DFT results

[HSE12s] Al3As2Sb(10-10) (space group P6_3mc), 10.7 Å thick film: theoretical direct band gap = 1.452 eV
[SCAN] MgBe2P2 (space group P-3m1): theoretical direct band gap = 3.144 eV
[TASK] P4N6O (space group Pnnm), (010) surface, 6.9 Å film: theoretical direct band gap = 3.648 eV
[PBEsol+D3] Cs2PbSn2Te4 (space group C2/m): theoretical direct band gap = 0.773 eV
[HSE03] Ga5PAs3Sb (space group Imm2), (010) surface, 8.1 Å film: theoretical direct band gap = 1.272 eV
[PBEsol] Cd2HgSe2Te(11-20) (space group P3m1), 8.8 Å thick film: theoretical direct band gap = 1.064 eV
[rSCAN] Sr3SSe2 (space group Immm), (010) surface, 12.3 Å film: theoretical direct band gap = 2.701 eV
[HSE06+D3] Sc2Se3 (scandium(III) selenide) (space group R-3m): theoretical direct band gap = 2.817 eV; vs measured: Sc2Se3 (Fddd): band gap = 2.13 eV